{"compound": "amorphous In50Ge30Si20 oxide", "method": "r2SCAN+rVV10", "remark": "a learned potential made the glass", "mean Z*_Ge [e]": 3.40, "mean Z*_In [e]": 3.27, "mean Z*_O [e]": -1.90, "mean Z*_Si [e]": 3.32}
{"compound": "amorphous Al68Ti19Ba13 oxide", "method": "r2SCAN+rVV10", "remark": "a learned potential made the glass", "mean Z*_Al [e]": 2.80, "mean Z*_Ba [e]": 2.71, "mean Z*_O [e]": -1.99, "mean Z*_Ti [e]": 4.06}
{"compound": "non-crystalline IGZO (Zn:In:Ga = 62:24:14)", "method": "r2SCAN+rVV10", "remark": "a learned potential made the glass", "mean Z*_Ga [e]": 2.88, "mean Z*_In [e]": 3.20, "mean Z*_O [e]": -2.08, "mean Z*_Zn [e]": 2.10}
{"compound": "amorphous As37Te40Se23", "method": "r2SCAN+rVV10", "remark": "a learned potential made the glass", "mean Z*_As [e]": 1.26, "mean Z*_Se [e]": -1.45, "mean Z*_Te [e]": -0.35}
{"compound": "amorphous Ti63La37 oxide", "method": "r2SCAN+rVV10", "remark": "a learned potential made the glass", "mean Z*_La [e]": 4.41, "mean Z*_O [e]": -2.53, "mean Z*_Ti [e]": 4.70}
{"compound": "amorphous Al54Y31Si15 oxide", "method": "r2SCAN+rVV10", "remark": "a learned potential made the glass", "mean Z*_Al [e]": 2.74, "mean Z*_O [e]": -1.95, "mean Z*_Si [e]": 3.16, "mean Z*_Y [e]": 3.62}
{"compound": "non-crystalline lanthanum tantalum aluminum oxide (Ta/(La+Ta+Al) = 0.31, Al/(La+Ta+Al) = 0.25)", "method": "r2SCAN+rVV10", "remark": "a learned potential made the glass", "mean Z*_Al [e]": 2.88, "mean Z*_La [e]": 4.20, "mean Z*_O [e]": -2.34, "mean Z*_Ta [e]": 5.40}
{"compound": "non-crystalline Se-Sb-Ge-Te (19 at.% Sb, 18 at.% Ge and 18 at.% Te, balance Se)", "method": "r2SCAN+rVV10", "remark": "a learned potential made the glass", "mean Z*_Ge [e]": 2.41, "mean Z*_Sb [e]": 2.84, "mean Z*_Se [e]": -1.74, "mean Z*_Te [e]": -1.16}
{"compound": "non-crystalline Se-As (21 at.% As, balance Se)", "method": "r2SCAN+rVV10", "remark": "a learned potential made the glass", "mean Z*_As [e]": 1.64, "mean Z*_Se [e]": -0.43}
{"compound": "non-crystalline SiBMgON (29 at.% Si, 9.4 at.% B, 4.3 at.% Mg, 18.9 at.% O and 38.4 at.% N)", "method": "r2SCAN+rVV10", "remark": "a learned potential made the glass", "mean Z*_B [e]": 2.08, "mean Z*_Mg [e]": 2.09, "mean Z*_N [e]": -2.23, "mean Z*_O [e]": -1.91, "mean Z*_Si [e]": 3.22}
{"compound": "non-crystalline tin silicon aluminum oxide (Sn0.8Si0.12Al0.08O1.96)", "method": "r2SCAN+rVV10", "remark": "a learned potential made the glass", "mean Z*_Al [e]": 3.02, "mean Z*_O [e]": -2.01, "mean Z*_Si [e]": 3.41, "mean Z*_Sn [e]": 4.12}
{"compound": "non-crystalline Ge2SeS", "method": "r2SCAN+rVV10", "remark": "a learned potential made the glass", "mean Z*_Ge [e]": 2.00, "mean Z*_S [e]": -2.14, "mean Z*_Se [e]": -1.86}
{"compound": "non-crystalline tantalum yttrium aluminum oxide (Ta0.8Y0.14Al0.06O2.3)", "method": "r2SCAN+rVV10", "remark": "a learned potential made the glass", "mean Z*_Al [e]": 3.20, "mean Z*_O [e]": -2.40, "mean Z*_Ta [e]": 5.94, "mean Z*_Y [e]": 4.20}
{"compound": "non-crystalline tin silicon tungsten oxide (Sn0.8Si0.12W0.08O2.08)", "method": "r2SCAN+rVV10", "remark": "a learned potential made the glass", "mean Z*_O [e]": -2.02, "mean Z*_Si [e]": 3.47, "mean Z*_Sn [e]": 4.21, "mean Z*_W [e]": 5.30}
{"compound": "non-crystalline SiMgBON (25.8 at.% Si, 9.7 at.% Mg, 6.8 at.% B, 30.6 at.% O and 27.2 at.% N)", "method": "r2SCAN+rVV10", "remark": "a learned potential made the glass", "mean Z*_B [e]": 2.04, "mean Z*_Mg [e]": 2.09, "mean Z*_N [e]": -2.18, "mean Z*_O [e]": -1.84, "mean Z*_Si [e]": 3.16}
{"compound": "non-crystalline Se-Ge-Te (37 at.% Ge and 14 at.% Te, balance Se)", "method": "r2SCAN+rVV10", "remark": "a learned potential made the glass", "mean Z*_Ge [e]": 2.23, "mean Z*_Se [e]": -1.47, "mean Z*_Te [e]": -0.65}